| compound | space group | system | functional | result |
|---|---|---|---|---|
| Cd5MgS4TeSe | Pm | - | DFT-PBEsol | mean electron effective mass 0.11 electron masses |
| RbClF | I4/mmm | - | HSE03 | volume 25.7 Å³ per atom |
| zircon-type HfSiO4 | - | +3% biaxial strain in the (001) plane | DFT (r2SCAN) | energy relative to the unstrained cell 22.88 meV/atom; mean in-plane stress, positive in tension 10.56 GPa |
| LaLu3Te4F4 | Imm2 | - | SevenNet-0 (machine-learned potential) | volume 21.5 Å³ per atom |